Computed values

## gas-phase abstraction Cu(iPr-amd) + CH3 → Cu(CH3CH(CH2)NC(CH3)NCH(CH3)CH3) + CH4, iPr-amd: N,N'-diisopropylacetamidinate
ωB97M-V//ωB97X-D3(BJ) results
remark: this method missed its lab check on transition metals' reaction enthalpies
ΔH of reaction at 298 K: -40.9 kJ mol⁻¹
Gibbs free energy of reaction at 100 °C and 1 bar: -33.6 kJ mol⁻¹
Gibbs free energy of reaction at 200 °C and 1 bar: -31.5 kJ mol⁻¹
Gibbs free energy of reaction at 300 °C and 1 bar: -29.4 kJ mol⁻¹
Gibbs free energy of reaction at 400 °C and 1 bar: -27.3 kJ mol⁻¹

## F_O defect in a-In-Ga-Zn-O with a cation ratio of In:Ga:Zn = 1:4:1, at an O site originally bonded to Ga at 1.91 Å, Zn at 1.92 Å, In at 2.44 Å
HISS results
remark: a learned potential made the glass; not checked against measurements; one site in one model
E_CBM - E(+/-): -0.09 eV

## AlMe3 adsorbed on bare In0.5Ga0.5As(110), coverage 0.69 per nm², intact
ωB97M-V//r2SCAN+rVV10 results
remark: the same calculation in r2SCAN+rVV10 missed its lab check; the alloy is an ordered stand-in
adsorption energy referenced to ½ (AlMe3)2: -0.78 eV

## Ru(0001) with one hcp-bound O atom per four top-layer Ru atoms (2×2 periodicity), N atom (bonded to 2 H and C, and to Ru of the surface; donating an H bond to O) of intact adsorbed BuNH2, coverage 0.99 per nm²
r2SCAN+rVV10 results
bond length d(N-H): 1.02 Å
bond length d(N-C): 1.49 Å
N–Ru bond length to the surface: 2.22 Å
length of the hydrogen bond donated to oxygen, measured between H and the acceptor: 2.26 Å
z coordinate relative to the highest non-hydrogen atom of the slab without adsorbate: 1.0 Å

## non-crystalline In–Ga–Zn oxide with [In]:[Ga]:[Zn] = 1:1:2, Ga atom (with a share of the trapped electrons; neighbours O at 1.85, 1.85 and 1.87 Å; nearest metal In at 2.56 Å; 2.82 Å from the defect) at interstitial H (charge -1; as a hydroxyl; nearest metals Ga at 2.5 Å, In at 2.7 Å, Ga at 2.8 Å, In at 3.0 Å and Zn at 3.1 Å)
DFT-r2SCAN results
remark: a learned potential made the glass; the structure isn't a minimum in HSE06; metals trap two of the electrons, and in HSE06 such forms are almost never as stable as charge +1; includes a lasting rearrangement of the glass
increase in s-electron count within the atomic sphere relative to the same atom without the defect: 0.06

## In_5 supported on bare W2N(001) with the tetragonal β-Mo2N structure, lowest flat-lying form
DFT-PBEsol results
remark: the surface is metastable, as it has a lower form
shortest In-In internuclear distance in the cluster: 3.10 Å
nearest-neighbor distance to a surface N atom: 2.72 Å
net Bader charge of the cluster: 0.08 e
net Hirshfeld spin moment of the cluster: 0.0 Bohr magnetons
E_adh (vs. isolated cluster at its as-adsorbed geometry, positive if bound): 11.18 eV

## atomic I adsorbed on Mo/Si-terminated tetragonal MoSi2(110)
detailed balance with unit sticking on optB88-vdW//rev-vdW-DF2 results
remark: the same calculation in rev-vdW-DF2 missed its lab check on binding energies
log10 k_des (s⁻¹) at 200 °C: -16.5
log10 k_des (s⁻¹) at 300 °C: -11.2
log10 k_des (s⁻¹) at 400 °C: -7.5

## TaC in Fm-3m, randomly distributed Ru_Ta substitutional defects, 12.0 per 100 lattice sites, or 24% of the Ta sites
DFT-PBEsol results
density of states at the Fermi level: 0.27 states/(eV atom)

## breaking of the Si–O bond by aqueous HF in a Si(NH2)(OH)2-OSiH3 cluster representing silicon oxynitride, 3 further explicit waters, etchant at 1 mol/L, associative path
ωB97M-V/C-PCM//B3LYP-D4 results
remark: this method missed its lab check
relative free energy ΔG of the adduct INT3 at 25 °C with the separated reactants as reference: 18.8 kJ mol⁻¹
fourth transition-state free energy with respect to infinitely separated reactants (silicon–oxygen bond cleavage, 25 °C): 22.7 kJ mol⁻¹
relative free energy of the product complex (PC) at 25 °C, with the sum of the isolated reactants set to zero: -27.6 kJ mol⁻¹

## reaction Mo(C6H6)2* + O* → Mo(C6H6)* + cyclo[CH(O)CHCHCHCHCH]* on Mo(110)
RPBE//rev-vdW-DF2 results
remark: this method puts whole depositions too far uphill
ΔrE for separately adsorbed species: -0.52 eV

## TiSi in Pnma, interstitial B (B_i), most stable site, B next to 2 Si and 4 Ti, B taken from α-rhombohedral B
RPBE on rescaled r2SCAN geometries results
remark: not checked against measurements
solution energy E_sol excluding zero-point energy: 1.34 eV

## clean (110) surface of tungsten, HfI4 adsorbed on a full inhibitor layer of ethanol (bound by EtOH → C2H5O* + ½ H2; 6.7 per nm²), 1.48 nm² cell
optB88-vdW//r2SCAN+rVV10 results
remark: not checked against measurements
adsorption energy of the intact molecule, negative when bound: -0.75 eV

## amorphous SiO2 surface with an OH density of 4.1 nm⁻², reaction O-[C5H13O2Si]* + HfCl4 → O-HfCl3* + [C5H13O2Si]Cl at a full inhibitor layer of trimethoxy(propyl)silane (bound by Si(nPr)(OMe)3 + H* → SiC5H13O2* + CH4O; 2.8 per nm²), less one molecule per cell,, 1.45 nm² cell, gas at 10 Pa
transition-state theory on HSE06-D3(BJ)//r2SCAN+rVV10 results
remark: not checked against measurements; an unconfirmed saddle; one patch of a glass that a learned potential made; the separated products may be too high; the slab has a lower form; with estimated vibrations
log10 of the net rate per site in s⁻¹ at 150 °C, for this reaction in the absence of competing ones: -14.1
log10 of the net rate per site in s⁻¹ at 250 °C, for this reaction in the absence of competing ones: -9.4
log10 of the net rate per site in s⁻¹ at 350 °C, for this reaction in the absence of competing ones: -7.8

## O-site N dopant in a-Ga2O3, charge -1, as a nitride ion, with N bonded to Ga at 1.84 Å, Ga at 1.86 Å, Ga at 1.88 Å, Ga at 2.23 Å
DFT-r2SCAN results
remark: a learned potential made the glass
highest harmonic LVM wavenumber of the defect in a rigid host: 785 cm⁻¹
atoms-in-molecules (AIM) charge on that nitrogen atom: -1.62 e

## body-centered cubic Nb, Nb-vacancy-assisted migration of Nb-site Co, path: the lowest for long-range travel
DFT-r2SCAN results
remark: an unconfirmed saddle; the same calculation in PBEsol missed its lab check
lowest eigenvalue of the saddle-point elastic dipole tensor relative to the orientation-averaged ground state (positive for lattice expansion): -1.6 eV
second-largest eigenvalue of the migration dipole tensor P_sad − ⟨Pgs⟩, ground state averaged over its orientations, positive sign for dilation: 5.0 eV
largest principal value of the saddle-point elastic dipole tensor relative to the orientationally averaged ground-state dipole tensor (positive for lattice expansion): 5.0 eV

## tetragonal PbTiO3, interstitial W (W_i)
DFT-r2SCAN results
remark: this charge state isn't settled
tungsten Bader net charge at a total defect charge of 0: 1.21 e

## SiO2 on Si(110), O atom (bonded to 2 Si at 1.63 to 1.64 Å with an angle of 141°; 1.6 Å from the defect's centre; 0.5 Å into the Si from the interface) at a Si vacancy (charge +1; spin moment 1 μB; 1.0 Å into the Si from the interface) in a stack
HSE06 ΔSCF results
remark: atoms' shifts narrowly missed their lab check; one small model of the interface; the mean of any spin-split line; atoms move off their sites; includes this model's interface dipole
O 1s core-level shift with respect to the mean binding energy in the interior of a-SiO2 without the defect: -0.15 eV

## the gas-phase addition MoOF4 + H2O → Mo(OH)2F4
ωB97X-D3(BJ) results
entropy change of the reaction at 298 K and 1 bar: -144.1 J/(mol K)
change in zero-point energy on reaction: 7.1 kJ mol⁻¹

## rearranged form of amorphous Si3N4 with F and NH, recoil ejection of NH from the surface, kick along the outward normal to the group NH as a whole, which has 2 N-Si bonds to the surface and whose N lies 0.68 Å below the highest atom, 1.16 nm² cell at 0 K, one trajectory after a recoil of 8.585 eV
r2SCAN molecular dynamics results
remark: a learned potential made the glass
kinetic energy of NH along the surface normal at t = 5.41 fs: 5.90 eV
kinetic energy of NH along the surface normal at t = 12.38 fs: 2.56 eV
kinetic energy of NH along the surface normal at t = 25.77 fs: 0.62 eV
kinetic energy of NH along the surface normal at t = 45.09 fs: 0.33 eV
kinetic energy of NH along the surface normal at t = 74.13 fs: 0.17 eV
kinetic energy of NH along the surface normal at t = 109.61 fs: 0.15 eV

## 2×1-reconstructed (100) face of silicon with each row consisting of identically oriented NH2–Si–Si–H dimers, band of the Hf-Cl stretch of Cl bonded to Hf (mixed with the motion of the slab's own bonds; the lower in wavenumber of 2 such; one mode per cell) at the reacting site after the step N-H* + HfCl4 → N-HfCl3* + HCl, 1.2 nm² cell
rev-vdW-DF2 results
remark: the product may have lower forms; less sure, as it couples to atoms that were held
harmonic frequency ω: 298 cm⁻¹

## non-crystalline In–Ga–Zn oxide with [In]:[Ga]:[Zn] = 10:1:1, Zn atom (bonded to 4 O; 3.73 Å from the defect) at interstitial H (charge -1; as a hydroxyl; nearest metals In at 2.6 Å, In at 2.6 Å, In at 2.6 Å, In at 2.7 Å and In at 3.4 Å)
DFT-r2SCAN results
remark: not checked against measurements; a learned potential made the glass; it may ionize in a larger cell; metals trap two of the electrons, and in HSE06 such forms are almost never as stable as charge +1; without the cell's charged background, about 0.2 eV higher per unit of positive charge; with the core hole its sign may differ
Zn 1s binding energy shift without final-state effects, relative to the Zn average in the defect-free film: 0.39 eV
initial-state Zn 1s core-level shift (CLS) from the same atom's binding energy in the pristine structure: -0.04 eV

## Mg3Ru2 in P4132, r2SCAN structure
r2SCAN + Boltzmann transport with a constant mean free path results
remark: not checked against measurements
three-axis average of the transverse orbital MR at a field-mean free path product of 100 T nm: 0.82 %
three-axis average of the transverse orbital MR at a field-mean free path product of 1000 T nm: 40 %
three-axis-averaged longitudinal orbital magnetoresistance at Bλ = 100 T·nm: 0.52 %
three-axis-averaged longitudinal orbital magnetoresistance at Bλ = 1000 T·nm: 13 %

## bare W(110) versus amorphous Si3N4 with surface densities of 4.3 nm⁻² NH2 and 4.3 nm⁻² NH, initial uptake of bis(tert-butylimido)bis(dimethylamido)molybdenum after the inhibitor acetic acid (100 Pa; a full layer wherever it stays), precursor at 10 Pa
transition-state theory on optB88-vdW//r2SCAN+rVV10 (no better than guessing on published processes) results
remark: r2SCAN+rVV10 missed its lab check on sticking probabilities; first steps on ideal surfaces, not a film's selectivity; one patch of a glass that a learned potential made; the slab has a lower form; this approach missed its lab check on selectivity; uptake on Si3N4 is rough; uptake on W(110) is rough
log10 of the ratio of the uptake rate on W(110) to that on Si3N4 at 150 °C: -63.7
log10 of the ratio of the uptake rate on W(110) to that on Si3N4 at 250 °C: -51.8
log10 of the ratio of the uptake rate on W(110) to that on Si3N4 at 350 °C: -43.7

## InGaZnO4 (amorphous, OH-terminated, rearranged) with F substituted for OH at an areal density of 6.9 nm⁻², 1.16 nm² cell
r2SCAN+rVV10 results
remark: from a provisional projection; one patch of a glass that a learned potential made
mean ICOHP in the starting surface of the indium–oxygen back bonds that remain intact, surface In subsequently bonded to 1 added F: -3.97 eV
mean ICOHP of the intact In–O back bonds after modification, for surface In bonded to 1 added F: -4.15 eV